DFT results

When trigonal Hg2 Mg1 S1 Te2 (space group P3m1) is calculated with DFT (PBEsol) (remark: without LO-TO splitting), the top optical phonon is 246 cm-1.
We ran DFT (PBEsol) on tetragonal Al4 Au1 Zn1 (space group I41/amd) and found that its energy of formation is -0.21 eV/atom.